Simulation summary

According to GGA-PBEsol, trigonal Al$_{2}$TaTi$_{3}$N$_{2}$ (P3m1) has a K$_{0}$ of 179 GPa.
According to GGA-PBEsol, Y3Ag2AuCu3In3 (Imm2) has a density of electronic states g(E) within roughly 0.4 eV on either side of the Fermi level of 0.374 states/eV per atom, a G$_{Hill}$ of 30.36 GPa, a modulus of elasticity (Hill average) of 82.33 GPa, a maximum zone-centre phonon frequency ω$_{max}$ of the modelled cell of 180.0 1/cm, an YAgCuIn–YAuCuIn mixing energy (F$\bar{4}$3m endmembers as reference) of -0.458 meV/atom and a Voigt-Reuss-Hill Poisson ratio ν$_{VRH}$ of 0.356.
At the DFT-LDA level, hexagonal GaTlSSe (P6$_{3}$mc) shows a wavenumber of the lowest-lying optical phonon at the Brillouin zone centre (negative if imaginary) of 17.67 1/cm.
At the GGA-PBEsol level, MoCu2 (C2/c) shows a wavenumber of the lowest-lying optical phonon at the Brillouin zone centre (negative if imaginary) of 96.25 1/cm, a λ of 0.502 and a conduction-electron mean free path at 300 K of 3.300 nm.
According to MACE-MPA-0 (machine-learned potential), tetragonal ZrTiGe$_{2}$As$_{2}$ (P4mm) has a wavenumber of the lowest-lying optical phonon at the Brillouin zone centre (negative if imaginary) of 103.3 1/cm.
At the r2SCAN0+SOC level, rhombohedral Os$_{3}$Ti$_{2}$P$_{2}$ (R3m) shows a calculated direct band gap of 1.212 eV.
At the PET-OMat-S (machine-learned potential) level, hexagonal Ir$_{3}$SrB$_{2}$ (P6/mmm) shows an elastic constant C$_{44}$ of 116.7 GPa, a Voigt-Reuss-Hill Poisson ratio ν$_{VRH}$ of 0.253, a longitudinal wave velocity of the polycrystalline aggregate of 5.304 km/s, a transverse acoustic velocity v$_{T}$ in polycrystalline form of 3.051 km/s and a Debye temperature derived from elastic moduli of 419.1 K.
At the BEEF-vdW level, trigonal GaSrAs (P3m1) shows a ΔH$_{f}$ of -0.72 eV atom⁻¹.
According to HSE, hexagonal ZnPtBa (P6$_{3}$/mmc) has an elastic constant C$_{33}$ of 61.65 GPa, an elastic constant C$_{44}$ of 25.32 GPa, a Voigt-Reuss-Hill Poisson ratio ν$_{VRH}$ of 0.317, a longitudinal wave velocity of the polycrystalline aggregate of 3.155 km/s, a transverse acoustic velocity v$_{T}$ in polycrystalline form of 1.635 km/s and a Debye temperature derived from elastic moduli of 182.9 K.
According to r²SCAN, Rb2Na2MgZn3As4 (Fmm2) (at 4.5 GPa) has a wavenumber of the lowest-lying optical phonon at the Brillouin zone centre (negative if imaginary) of 79.43 1/cm.
At the optB86b-vdW level, FrCsAt2 (P4/mmm) (+1.6% biaxial strain in the (001) plane) shows an atomic volume of 52.0 Å³/atom.
At the TASK level, trigonal silicon disulfide (SiS$_{2}$) (P3$_{2}$21) shows a calculated bandgap of 3.52 eV.
According to PET-OMat-S+D3(BJ) (machine-learned potential), orthorhombic ordered In$_{0.75}$Al$_{0.25}$P (Amm2) has an atomic volume of 24.1 Å³/atom.
According to r²SCAN, La2Fe2AlSiC (Cm) has an avg. distance from Al to its 3 NNs of 2.377 Å and an avg. distance from Si to its 3 NNs of 2.296 Å.
According to DFT-LDA, rhombohedral Cd$_{3}$HgS$_{3}$Se (R3m) has a ΔH$_{f}$ of -0.57 eV atom⁻¹.
According to GGA-PBEsol, trigonal GaGeO$_{3}$ (P$\bar{3}$1m) has a wavenumber of the lowest-lying optical phonon at the Brillouin zone centre (negative if imaginary) of 136.8 1/cm, a relative permittivity ε$_{r}$ (electronic contribution, averaged over directions) of 4.101, a directionally averaged long-wavelength refractive index of 2.025 and a Δn (n$_{e}$ − n$_{o}$) of 0.100.
According to LDA (VWN), Zr4AgZn3 (P4/mmm) has a density of electronic states g(E) within roughly 0.2 eV on either side of the Fermi level of 0.588 states/eV per atom.
At the GGA-PBEsol level, cubic AlBa$_{3}$O (Pm$\bar{3}$m) (lattice parameters set to Ba$_{3}$InO values) shows a density of electronic states g(E) within roughly 0.2 eV on either side of the Fermi level of 0.960 states/eV per atom.
According to GGA-PBEsol, CsAg2RhF6 (R-3) (+1.6% uniaxial strain along [11-20]) has an elastic strain energy of 0.380 meV/atom and a uniaxial tensile stress (negative in compression) of 0.445 GPa.
At the RPA@r2SCAN level, cubic SnAgSb (F$\bar{4}$3m) shows a ΔH$_{f}$ of 0.13 eV atom⁻¹.
According to optPBE-vdW, trigonal IrSF (P3m1) has a ΔH$_{f}$ of -0.94 eV atom⁻¹.
At the DFT-LDA level, triclinic Al$_{2}$BeTe$_{3}$Se (P1) shows a calculated bandgap of 1.57 eV.
According to LAK, tetragonal zirconium germanate (ZrGeO$_{4}$) (I4$_{1}$/a) has a calculated direct band gap of 4.931 eV.
At the PET-OMat-S (machine-learned potential) level, orthorhombic NbTaHf$_{2}$C$_{4}$ (Cmmm) shows an atomic volume of 11.9 Å³/atom.
According to PET-MAD-S 1.6 (machine-learned potential), La3O4Br (P4/mmm) (remark: without LO-TO splitting) has a highest-frequency Γ mode without LO–TO splitting of 499 1/cm.
At the GGA-PBEsol level, MgZn5 (R32) shows a ρ$_{ph}$(300 K) in the ab plane of 11.94 micro-ohm cm, a phonon-limited electrical resistivity ρ$_{c}$ at 300 K of 6.818 micro-ohm cm, a λ of 0.449 and a conduction-electron mean free path at 300 K of 11.73 nm. In experiments on MgZn5 (phase not stated), the resistivity is 23.697 μΩ cm (polycrystal, 313 K, electrical conductivity, deformed sample).
According to HSE06+D3, trigonal Ga$_{2}$In$_{2}$S$_{3}$Se (P3m1) (at a pressure of 4.5 GPa) has a wavenumber of the lowest-lying optical phonon at the Brillouin zone centre (negative if imaginary) of 29.50 1/cm.
According to PET-OMat-S+D3(BJ) (machine-learned potential), Zn2SnGeN4 (I-4) has an elastic constant C$_{44}$ of 114.8 GPa, a Voigt-Reuss-Hill Poisson ratio ν$_{VRH}$ of 0.277, a longitudinal wave velocity of the polycrystalline aggregate of 6.408 km/s, a transverse acoustic velocity v$_{T}$ in polycrystalline form of 3.558 km/s and a Debye temperature derived from elastic moduli of 508.3 K.
According to r2SCAN+D3(BJ), rhombohedral indium monosulfide (InS) (R$\bar{3}$m) (strained +4.5% in shear between [11$\bar{2}$0] and [0001]) has a wavenumber of the lowest-lying optical phonon at the Brillouin zone centre (negative if imaginary) of 46.62 1/cm.
At the r²SCAN level, rhombohedral potassium lanthanum sulfide (KLaS$_{2}$) (R$\bar{3}$m) (uniaxial strain ε = -1.5% along [1$\bar{1}$00]) shows a mean transverse strain ε$_{trans}$ of 0.421 %.
According to GGA-PBEsol, tetragonal Na$_{2}$RbTeH (P4/mmm) (remark: doubtful; without LO-TO splitting) has a highest-frequency Γ mode without LO–TO splitting of 916 1/cm.
According to r²SCAN, tetragonal CGe$_{2}$Si$_{5}$ (I$\bar{4}$2m) (strained +2.25% in shear between [110] and [001]) has a wavenumber of the lowest-lying optical phonon at the Brillouin zone centre (negative if imaginary) of 157.8 1/cm.